We ran r²SCAN on Cu6TaNbTe8 in P-4m2 and found that its work of adhesion W$_{ad}$ on Ag(111) (r2SCAN) is 0.60 J/m2, its interface energy γ$_{int}$ with the (111) face of silver from r²SCAN is 0.71 J/m2 and its adhesion-to-cohesion ratio for contact with silver (111) at the r²SCAN level is 0.33.